DFT results

Calculations on Ti6Sc2N in P-3m1 with GGA-PBEsol (remark: doubtful: the average over energy may be far from the value at the Fermi level itself, and can even change the other way) yield a density of states within about 0.2 eV of the Fermi level of 1.107 states/eV per atom. Calculations on Pb3Hg2S4Te in R3m (2 GPa) with GGA-PBEsol yield a density of states within about 0.2 eV of the Fermi level of 0.104 states/eV per atom. With vdW-DF-cx, we obtain for Ag5Al4 in Immm a density of states within about 0.2 eV of the Fermi level of 0.357 states/eV per atom. With BEEF-vdW, we obtain for Sc2AsTe in R-3m (+3% uniaxial strain along [11-20]) a density of states within about 0.2 eV of the Fermi level of 0.540 states/eV per atom, a mean Fermi velocity of 4.023 10⁵ m/s, an energy relative to the unstrained cell of 6.298 meV/atom and a uniaxial stress, positive in tension of 2.845 GPa. Calculations on TaPdTe4 in Cm (at the lattice parameters of VPdTe4) with rev-vdW-DF2 yield a density of states within about 0.2 eV of the Fermi level of 0.502 states/eV per atom. Calculations on Ca3Y in Cmmm (8 GPa) with GGA-PBEsol yield a density of states within about 0.2 eV of the Fermi level of 1.339 states/eV per atom and a mean Fermi velocity of 1.763 10⁵ m/s. Calculations on RuNi2Al3 in P-3m1 (+0.75% (11-20) biaxial strain) with GGA-PBEsol yield a density of states within about 0.2 eV of the Fermi level of 0.514 states/eV per atom, an energy relative to the unstrained cell of 1.446 meV/atom and a mean in-plane stress, positive in tension of 2.447 GPa. Calculations on CaAg2Sn2 in I4/mmm with LDA yield a density of states within about 0.2 eV of the Fermi level of 0.356 states/eV per atom. With SCAN, we obtain for TaNbCo3Al3 in P4mm (+2% biaxial strain in the (001) plane, other dimensions held) (remark: doubtful: the average over energy may be far from the value at the Fermi level itself, and can even change the other way) a density of states within about 0.2 eV of the Fermi level of 0.834 states/eV per atom. Calculations on Ni2Pd in P2/m with r²SCAN yield a density of states within about 0.2 eV of the Fermi level of 0.993 states/eV per atom, a spin polarisation near the Fermi level of -72.76 % and a largest spin moment on one atom of 0.920 μB. With LAK, we obtain for In3AlNSb3 in P3m1 a density of states within about 0.2 eV of the Fermi level of 0.129 states/eV per atom. Calculations on NbRu2Ag in P4/mmm with LAK yield a density of states within about 0.2 eV of the Fermi level of 0.828 states/eV per atom and a mean Fermi velocity of 3.838 10⁵ m/s. Calculations on FeI4 in I-42m with r²SCAN+D3(BJ) yield a density of states within about 0.2 eV of the Fermi level of 0.814 states/eV per atom, a spin polarisation near the Fermi level of 78.15 %, a shear modulus (Hill average) of 2.93 GPa, a Young's modulus (Hill average) of 8.15 GPa, an elastic constant C11 of 15.65 GPa and an elastic constant C12 of 9.24 GPa. With GGA-PBEsol, we obtain for W2P3 in C2/m a density of states within about 0.2 eV of the Fermi level of 0.328 states/eV per atom. Calculations on RuCo3CuAl3 in P4mm with r²SCAN yield a density of states within about 0.2 eV of the Fermi level of 0.522 states/eV per atom, a spin polarisation near the Fermi level of -36.12 % and a largest spin moment on one atom of 1.993 μB. Calculations on TaNiGa in P-62m (+2% biaxial strain in the (0001) plane, other dimensions held) with TM yield a density of states within about 0.2 eV of the Fermi level of 0.504 states/eV per atom.